Computed values

HSEsol predicts that scheelite lithium gadolinium fluoride has a calculated smallest direct gap of 10.03 eV.
r2SCANh gives C15 YFe2 (Fd-3m) a m_spin(Y) of 0.69 μ_B and a m_spin(Fe) of 2.90 μ_B. In the lab, YFe2 (Fd-3m) shows an ordered moment of 1.77 μB (cubic, for Fe, from net magnetization and neutron Y moment).